r2SCAN gives SnVZr (P4/nmm) a calculated band gap of 0.00 eV.
HSE06 predicts that HO₂Pu (P2₁/m) has a calculated band gap of 2.75 eV.
HSE06 predicts that Sr4CaRu3O12 (Im-3m) has a calculated band gap of 0.62 eV.
r²SCAN+rVV10 gives AuBiEuSr (F-43m) a calculated band gap of 0.00 eV.
HSE06 predicts that Pa₂Se₇U₂ (Imm2) has a calculated band gap of 0.22 eV.
HSE06 predicts that Ni5PdSe8 (F-43m) has a calculated band gap of 0.00 eV.
GW (G0W0 from r²SCAN) gives AsS₃Sc (Pnma) a calculated band gap of 1.80 eV.
HSE06 gives Ag₂PuRb₂Te₄ (C2/m) (remark: HSE06 closes the semilocal gap, though in our runs on magnetic salts it nearly always widened so narrow a gap, so its electrons may have settled in another state) a calculated band gap of 0.00 eV.
HSE06 gives Ba5PuN4H2 (Amm2) a calculated band gap of 2.07 eV.
HSE06 gives Zr2S (Pnma) a calculated band gap of 0.00 eV.
HSE06 predicts that Li2CuSiO4 (I-42m) has a calculated band gap of 3.58 eV.
HSE06 gives Na2ZnHf2Se6 (C2/m) a calculated band gap of 1.78 eV.
HSE06 predicts that Ni₂Si₃Zr₃ (Cmcm) has a calculated band gap of 0.00 eV.
HSE06 gives AgZn3F8 (Cm) a calculated band gap of 2.35 eV.
r²SCAN+rVV10 predicts that MnSe₄SnTl₂ (I-42m) has a calculated band gap of 0.85 eV.
HSE06 gives SrSbF7 (P-1) a calculated band gap of 6.25 eV.